vdW-DF gives TlKGeCl6 (space group F-43m, No. 216) (on the lattice of CsKGeCl6) (remark: without LO-TO splitting) a highest optical phonon frequency at Γ of 272 cm-1.
DFT-PBEsol predicts that CsLiPtF6 (space group P312) (on the lattice of RbLiPtF6) (remark: without LO-TO splitting) has a highest optical phonon frequency at Γ of 594 cm-1.
MACE-MPA-0+D3(BJ) (machine-learned potential) gives YNbO4 (space group P2/c) (remark: without LO-TO splitting) a highest optical phonon frequency at Γ of 765 cm-1. In the lab, YNbO4 (M fergusonite (monoclinic), C2/c) shows a highest zone-centre phonon of 832 cm⁻¹ (Raman-active modes only, Raman spectroscopy).
DFT (LDA) gives GeTe2 (space group P2_1/c, No. 14) (remark: without LO-TO splitting) a highest optical phonon frequency at Γ of 225 cm-1.
MACE-MPA-0 (machine-learned potential) predicts that TaZrHf2N4 (space group P3m1, No. 156) (remark: without LO-TO splitting) has a highest optical phonon frequency at Γ of 618 cm-1.
DFT-HSE06 gives PbRuTeO6 (space group P312) (+2% biaxial strain in the (0001) plane, other dimensions held) (remark: without LO-TO splitting) a highest optical phonon frequency at Γ of 663 cm-1.
DFT-PBEsol predicts that InScSb2Te6 (space group Imm2, No. 44) (remark: without LO-TO splitting) has a highest optical phonon frequency at Γ of 212 cm-1.
DFT-r2SCAN gives PtMo4 (space group R-3m, No. 166) (remark: without LO-TO splitting) a highest optical phonon frequency at Γ of 238 cm-1.
DFT-PBEsol gives Nb5Hf2 (space group R-3m, No. 166) (remark: without LO-TO splitting) a highest optical phonon frequency at Γ of 184 cm-1.
PET-OMAD-S (machine-learned potential) gives In3GaAlSb5 (space group R3m) (remark: without LO-TO splitting) a highest optical phonon frequency at Γ of 310 cm-1.
DFT-r2SCAN gives B2 RhAl (space group Pm-3m) (remark: without LO-TO splitting) a highest optical phonon frequency at Γ of 290 cm-1.
DFT-PBEsol predicts that Ir3Nb (space group P6_3/mmc, No. 194) (remark: without LO-TO splitting) has a highest optical phonon frequency at Γ of 221 cm-1.